According to r2SCAN, Cs2PtS2 in Immm has a softest optical mode frequency at q = 0 (negative if unstable) of 46.38 cm-1, a relative permittivity ε_r (electronic contribution, averaged over directions) of 5.243 and a mean long-wavelength refractive index of 2.290.
At the PET-OMAD-S (machine-learned potential) level, tetragonal NbWRu6Si4 in I4/mmm, tetragonal shows a softest optical mode frequency at q = 0 (negative if unstable) of 74.22 cm-1.
At the MEAM (force field) level, L12 VPd3 ((111) plane strained biaxially by +1.6%) (remark: not the ground state) shows a softest optical mode frequency at q = 0 (negative if unstable) of 133.6 cm-1.
At the PET-OMat-S (machine-learned potential) level, trigonal TaTi2SiC4 in P3m1, trigonal shows a softest optical mode frequency at q = 0 (negative if unstable) of 93.60 cm-1.
At the HSE06 level, orthorhombic V4CrMo3 in Fmmm, orthorhombic shows a softest optical mode frequency at q = 0 (negative if unstable) of 172.3 cm-1.
At the LDA level, tetragonal PbS2 in P42/mnm, tetragonal shows a softest optical mode frequency at q = 0 (negative if unstable) of -89.09 cm-1.
At the HSE06 level, MgGa2GeN4 in I-42m (-1.5% uniaxial strain along [001]) shows a softest optical mode frequency at q = 0 (negative if unstable) of 211.6 cm-1.
At the PBEsol level, orthorhombic Eu2Cu2In in Immm, orthorhombic shows a softest optical mode frequency at q = 0 (negative if unstable) of 86.36 cm-1.